Simulation summary

## Si vacancy near the interface of SiO2 on 4H-SiC(11-20), 6.8 Å into the 4H-SiC from interface 2, at a site bonded to 4 C
HSE results
remark: one site in one model; the defect moves or rebonds away from this site; this method missed its lab check
E(+2/+1) − E$_{V}$ in terms of the 4H-SiC valence band edge: 1.32 eV
+2/+1 charge-transition level with respect to the 4H-SiC CBM, positive below it: 1.81 eV
(+2/+1) charge transition level above the a-SiO$_{2}$ VBM: 3.46 eV
trap depth below the conduction band of amorphous SiO$_{2}$, +2/+1 transition: 4.01 eV
E(+1/0) − E$_{V}$ in terms of the 4H-SiC valence band edge: 2.03 eV
+1/0 charge-transition level with respect to the 4H-SiC CBM, positive below it: 1.11 eV